Simulation summary

r²SCAN+rVV10 shifted to the HSE06 gap predicts that NaLi₂AsBr₆ (R3) has a threshold energy for direct absorption of 1 per micrometer of 3.91 eV, a calculated offset of the absorption onset above the band gap of 0.02 eV, a threshold energy for direct absorption of 10 per micrometer of 3.94 eV, a direct contribution to the absorption coefficient at 589 nm of 0.00 per μm and a maximum theoretical PV efficiency for a 0.5-micrometer-thick absorber (direct absorption only) of 0.1 %.

DFT (r2SCAN) gives Y₂Co₅Ge₄ (Fmmm) a 4p-projected electron count per Ge site in the occupied bands of 3.1 and a mean energy of the filled germanium 4p states measured from the Fermi level of -3.86 eV.